r2SCAN+D3(BJ) run on AsS2 (P-3m1) finished: density of states within about 0.2 eV of the Fermi level = 0.433 states/eV per atom, mean Fermi velocity = 5.052 10⁵ m/s
MS2 run on AlCr8 (I4/mmm), uniaxial strain ∥ [001]: +1%, transverse dimensions constant finished: density of states within about 0.2 eV of the Fermi level = 0.692 states/eV per atom
r2SCAN-L run on YPdGeSi (Cmcm) finished: density of states within about 0.2 eV of the Fermi level = 0.307 states/eV per atom
HSE run on BaCu2O3 (Cmmm), +1% biaxial strain in the (001) plane finished: density of states within about 0.2 eV of the Fermi level = 0.187 states/eV per atom
r2SCAN-L run on AuBa (Pnma), uniaxial strain ∥ [010]: -0.75% finished: density of states within about 0.2 eV of the Fermi level = 0.649 states/eV per atom
GGA-PBEsol run on GdMnSi (P4/nmm), -0.5% biaxial strain in the (100) plane finished: density of states within about 0.2 eV of the Fermi level = 0.661 states/eV per atom, spin polarisation near the Fermi level = -3.37 %, largest spin moment on one atom = 6.908 μB, energy relative to the unstrained cell = 0.451 meV/atom, mean in-plane stress, positive in tension = -0.582 GPa
DFT-LDA run on SnSi4C (Imm2), -3.6% (001) biaxial strain finished: density of states within about 0.2 eV of the Fermi level = 0.219 states/eV per atom, mean in-plane stress, positive in tension = -7.218 GPa
SCAN run on CuPd5 (P4/mmm) finished: density of states within about 0.2 eV of the Fermi level = 1.630 states/eV per atom
r²SCAN run on MoV3C4 (P4/mmm), keeping the V3CrC4 lattice finished: density of states within about 0.2 eV of the Fermi level = 0.480 states/eV per atom, shear modulus (Hill average) = 254.4 GPa, Young's modulus (Hill average) = 635.0 GPa, elastic constant C11 = 748.0 GPa, elastic constant C12 = 337.2 GPa, elastic constant C13 = 185.1 GPa
DFT-LDA run on manganese tetraboride (Immm) finished: density of states within about 0.2 eV of the Fermi level = 0.213 states/eV per atom, spin polarisation near the Fermi level = 1.65 %, largest spin moment on one atom = 0.460 μB
r2SCAN+rVV10 run on SbSe2 (P63/mmc) finished: density of states within about 0.2 eV of the Fermi level = 0.499 states/eV per atom
GGA-PBEsol run on MnSrP (P4/nmm), under 3 GPa pressure finished: density of states within about 0.2 eV of the Fermi level = 0.610 states/eV per atom, spin polarisation near the Fermi level = -33.88 %, largest spin moment on one atom = 1.548 μB, magnetocrystalline anisotropy (positive for an easy axis) = 0.102 meV/atom, magnetocrystalline anisotropy per volume (positive for an easy axis) = 0.809 MJ/m³, orbital moment of the most magnetic element = 0.022 μB
HSEsol run on CoRu7Mo2 (P3m1) finished: density of states within about 0.2 eV of the Fermi level = 0.648 states/eV per atom, spin polarisation near the Fermi level = 1.05 %, largest spin moment on one atom = 2.050 μB
GGA-PBEsol run on MnNbAs (P-62m) (remark: not the ground state; doubtful: the cell's symmetry or starting geometry may have kept it from a lower structure) finished: density of states within about 0.2 eV of the Fermi level = 0.643 states/eV per atom, spin polarisation near the Fermi level = 8.33 %, largest spin moment on one atom = 1.424 μB, magnetocrystalline anisotropy (positive for an easy axis) = -0.064 meV/atom, magnetocrystalline anisotropy per volume (positive for an easy axis) = -0.728 MJ/m³, orbital moment of the most magnetic element = 0.017 μB
WC run on GaPt2Mg (Fm-3m) finished: density of states within about 0.2 eV of the Fermi level = 0.436 states/eV per atom, mean Fermi velocity = 7.944 10⁵ m/s
DFT-LDA run on Sb2AsS2 (C2/m), +1.5% (100) biaxial strain finished: density of states within about 0.2 eV of the Fermi level = 0.022 states/eV per atom, energy relative to the unstrained cell = 2.675 meV/atom, mean in-plane stress, positive in tension = 1.276 GPa
GGA-PBEsol run on Ti4RuRh (P4/mmm), on the lattice of Zr4RuRh finished: density of states within about 0.2 eV of the Fermi level = 1.196 states/eV per atom
HSE run on Zr2As2Te (Immm) finished: density of states within about 0.2 eV of the Fermi level = 0.080 states/eV per atom
HSE run on SrFeAl2 (Cmcm) (remark: not the ground state) finished: density of states within about 0.2 eV of the Fermi level = 0.412 states/eV per atom, spin polarisation near the Fermi level = -11.37 %, largest spin moment on one atom = 3.014 μB
PBEsol+SOC run on Co3MoB2 (P6/mmm) finished: density of states within about 0.2 eV of the Fermi level = 0.789 states/eV per atom
r²SCAN run on Cu3Ag3In2 (R-3m), +3% biaxial strain in the (10-10) plane (remark: doubtful: the k-mesh, or the interpolation on it, may be too coarse) finished: density of states within about 0.2 eV of the Fermi level = 0.277 states/eV per atom
r²SCAN run on W2Ca2N5 (C2/m), +1.5% shear, axes [010] and [001] finished: density of states within about 0.2 eV of the Fermi level = 0.175 states/eV per atom, energy relative to the unstrained cell = 0.633 meV/atom, shear stress = 0.922 GPa
DFT-LDA run on Lu2SbBi (R-3m) finished: density of states within about 0.2 eV of the Fermi level = 0.157 states/eV per atom, mean Fermi velocity = 7.185 10⁵ m/s
r²SCAN run on InNi2Nb2 (P4/mbm) finished: density of states within about 0.2 eV of the Fermi level = 0.771 states/eV per atom
GGA-PBEsol run on Fe2MoVAs4 (Pm) finished: density of states within about 0.2 eV of the Fermi level = 0.675 states/eV per atom, spin polarisation near the Fermi level = -28.86 %, largest spin moment on one atom = 1.938 μB
HSE run on SiTe2 (I4/mcm) finished: density of states within about 0.2 eV of the Fermi level = 0.189 states/eV per atom
GGA-PBEsol run on Ta3V2TiGe3 (Amm2), +4.5% shear, axes [001] and [100] finished: density of states within about 0.2 eV of the Fermi level = 0.893 states/eV per atom, spin polarisation near the Fermi level = 17.19 %, largest spin moment on one atom = 0.767 μB, energy relative to the unstrained cell = 12.11 meV/atom, shear stress = 5.540 GPa
SCAN run on Cr2Ir (Cmcm), +3% biaxial strain in the (001) plane (remark: doubtful: the average over energy may be far from the value at the Fermi level itself, and can even change the other way) finished: density of states within about 0.2 eV of the Fermi level = 1.046 states/eV per atom
vdW-DF run on MnCoZn2 (I4/mmm), at 3 GPa finished: density of states within about 0.2 eV of the Fermi level = 0.496 states/eV per atom, mean Fermi velocity = 4.366 10⁵ m/s, spin polarisation near the Fermi level = -38.91 %, largest spin moment on one atom = 3.340 μB
r²SCAN run on Zr2MoGe2 (P4/mbm) finished: density of states within about 0.2 eV of the Fermi level = 0.307 states/eV per atom, elastic constant C13 = 99.41 GPa, elastic constant C33 = 248.2 GPa, elastic constant C44 = 121.2 GPa, shear modulus (Hill average) = 71.44 GPa, Young's modulus (Hill average) = 186.8 GPa
WC run on ScSb (P4/mmm) finished: density of states within about 0.2 eV of the Fermi level = 1.243 states/eV per atom, mean Fermi velocity = 2.883 10⁵ m/s
GGA-PBEsol run on BeSn2ZnTe4 (C2/m) finished: density of states within about 0.2 eV of the Fermi level = 0.287 states/eV per atom